DFT results

Interstitial Y in diamond cubic Si [Fd-3m] (charge +2, spin 1/2, about C3v symmetry, nucleus: Si with 4 Si at 2.35 Å, 5.99 Å from the atom with the most spin, mean of 3 alike) was studied in PBEsol on HSE06 geometries (remark: the isotropic part lacks core polarization), where its isotropic part of the ²⁹Si hyperfine tensor equals -18.5 MHz and its ²⁹Si dipolar hyperfine coupling T (A∥ = a_iso + 2T) equals -0.72 MHz.